Computed values

r²SCAN gives UNpN2 in R-3m a states at Fermi level with spin-orbit coupling of 0.82 per eV per atom. r²SCAN gives LaRhSn in C2/m a states at Fermi level with spin-orbit coupling of 0.33 per eV per atom.